Calculated properties

Q: What does r2SCAN meta-GGA give for Mo2V4Si5 [#72]?
A: The crystallographic density Dx is 6.18 g/cm^3, the E_hull (compound itself excluded from the hull) is 16 meV/atom, the cohesive energy Ec is 5.38 eV per atom and the D(EF) is 0.67 per eV per atom.

Q: What does r2SCAN meta-GGA give for Th4P3 [#221]?
A: The crystallographic density Dx is 8.71 g/cm^3, the cohesive energy Ec is 6.17 eV per atom and the D(EF) is 1.059 per eV per atom.

Task: estimate the r²SCAN+rVV10 result for TaAs2S2 [#166].
Answer: crystallographic density Dx 6.06 g/cm^3, E_hull (compound itself excluded from the hull) 36 meV/atom, cohesive energy Ec 4.79 eV per atom and D(EF) 0.39 per eV per atom

Task: estimate the r2SCAN meta-GGA result for HfGeNbN4 [#20].
Answer: crystallographic density Dx 8.07 g/cm^3, cohesive energy Ec 6.12 eV per atom and D(EF) 0.151 per eV per atom

Task: estimate the rev-vdW-DF2 result for MoLiOBrF4 [#1].
Answer: crystallographic density Dx 3.74 g/cm^3 and E_hull (compound itself excluded from the hull) 22 meV/atom

Q: What does r²SCAN+rVV10 give for HfGe4S6 [#2]?
A: The crystallographic density Dx is 4.34 g/cm^3, the E_hull (compound itself excluded from the hull) is 71 meV/atom and the cohesive energy Ec is 4.40 eV per atom.

Q: What does r2SCAN meta-GGA give for half-Heusler InLiSi?
A: The crystallographic density Dx is 4.12 g/cm^3, the E_hull (compound itself excluded from the hull) is 38 meV/atom and the cohesive energy Ec is 3.09 eV per atom.

Q: What does r2SCAN meta-GGA give for W6FeO12 [#146]?
A: The crystallographic density Dx is 9.12 g/cm^3, the E_hull (compound itself excluded from the hull) is 48 meV/atom and the cohesive energy Ec is 6.50 eV per atom.

Task: estimate the r²SCAN+rVV10 result for GeS [#12].
Answer: crystallographic density Dx 3.55 g/cm^3, cohesive energy Ec 3.80 eV per atom and D(EF) 0.027 per eV per atom
Measurements on GeS (Pnma) find a cohesive energy of 715 kJ/mol (heats of formation). Measurements on GeS (amorphous) find a density of 3.31 g/cm³ (red-brown form, specific gravity).

Task: estimate the GGA-PBEsol result for BeFeGe [#107].
Answer: crystallographic density Dx 7.29 g/cm^3 and E_hull (compound itself excluded from the hull) 41 meV/atom

Q: What does r²SCAN+rVV10 give for SbP [#62]?
A: The crystallographic density Dx is 5.06 g/cm^3, the E_hull (compound itself excluded from the hull) is 81 meV/atom and the cohesive energy Ec is 3.09 eV per atom.

Q: What does r2SCAN meta-GGA give for Ag2LaO4 [#15]?
A: The crystallographic density Dx is 7.20 g/cm^3, the E_hull (compound itself excluded from the hull) is -21 meV/atom and the cohesive energy Ec is 4.49 eV per atom.

Task: estimate the r²SCAN+rVV10 result for (HXe)(CN) [#160].
Answer: crystallographic density Dx 2.79 g/cm^3, E_hull (compound itself excluded from the hull) 1341 meV/atom and cohesive energy Ec 2.55 eV per atom

Task: estimate the r2SCAN meta-GGA result for Ga2Fe9Ge3Te8 [#156].
Answer: crystallographic density Dx 6.38 g/cm^3, E_hull (compound itself excluded from the hull) 59 meV/atom, cohesive energy Ec 3.63 eV per atom and D(EF) 0.41 per eV per atom

Q: What does r2SCAN meta-GGA give for GdRu2Sb [Fm-3m]?
A: The crystallographic density Dx is 11.21 g/cm^3, the E_hull (compound itself excluded from the hull) is 287 meV/atom and the cohesive energy Ec is 5.18 eV per atom.

Task: estimate the r2SCAN meta-GGA result for ordered Ga0.75Al0.25N [#121].
Answer: crystallographic density Dx 5.45 g/cm^3, E_hull (compound itself excluded from the hull) 11 meV/atom and cohesive energy Ec 4.79 eV per atom